Calculated properties

lanthanum magnesium titanium oxide La4MgTi3O12 [P-1]
functional: r2SCAN+U and HSE06
largest ω_LO among the polar modes: 691 cm^-1

DyAl [Pbcm]
functional: r²SCAN
resistivity at room temperature with current parallel to a: 150 micro-ohm cm
resistivity ρ_b at room temperature: 84 micro-ohm cm
c-axis resistivity at room temperature: 44 micro-ohm cm